Calculated properties

ThMgH6 (R-3m), temperature: 600, doping: 21 by r2SCAN -> electron conductivity effective mass at n = 10²¹ cm⁻³ and 600 K 0.75 m_0, complexity factor Nv*K* for n-type doping of 10²¹ carriers/cm³ at 600 K 5.8, best-axis power factor S²σ at optimal electron doping at 600 K for a relaxation time of 10 fs 60.6 μW/(cm K²), hole conductivity effective mass at p = 10²¹ cm⁻³ and 600 K 1.40 m_0, Nv*K* (p = 10²¹ cm⁻³, T = 600 K) 7.1, best-axis power factor S²σ at optimal hole doping at 600 K for a relaxation time of 10 fs 89.2 μW/(cm K²)